formula; symmetry; case; theory; remark; result
IrRhZn4Si2; -; (11-20)-oriented film, ~8 Å thick, outermost Ir replaced by Ru; DFT (PBEsol); -; density of states within about 0.2 eV of the Fermi energy 0.497 states/eV per atom
Zr3RuO; -; (110)-oriented film, approximately 9 Å thick, indexed in the unit cell of the ordered structure; HSE06 hybrid DFT; -; calculated band gap E_g 0.00 eV
vacancy-ordered double perovskite Rb2PdBr6; Fm-3m; -; DFT (PBEsol); -; calculated direct band gap 0.455 eV
InAlBP3; Pmn2_1; -; PET-OMat-S (machine-learned potential); -; bulk modulus B_0 86 GPa
Ti6NbBi; Amm2; Bi-site Pb, 1-in-4 replacement; DFT (PBEsol); -; density of states within about 0.4 eV of the Fermi energy 1.226 states/eV per atom
CoAsO4(110); Imma; 6.0-Å-thick slab; HSE06 hybrid DFT; -; CBM depth below vacuum 4.19 eV
rutile VO2; P42/mnm; (100) surface, 11.3 Å film; r2SCAN+rVV10; doubtful: it includes the strain energy of another functional's geometry; surface formation energy 0.99 J/m²
CaSnSe2; P4/mmm; -; PET-MAD-S 1.6 (machine-learned potential); -; Θ_D (elastic) 270.3 K